Simulation summary

β-Si₃N₄(0001) passivated by 6.0 NH₂ and 6.0 NH per nm², etch step (*N)2(*NH)Si(NH2) + HF(g) + MeOH(g) → (*N)2(*NH)SiF + CH3OH(g) + NH3(g) (HF replacing NH2, with MeOH as the proton's relay), cell area 1.50 nm² / r2SCAN+rVV10 (remark: a proton is already shared or passed in the adsorbed state; other bonds change too) / zero-point correction to the co-adsorption energy of both molecules before reaction: 0.14 eV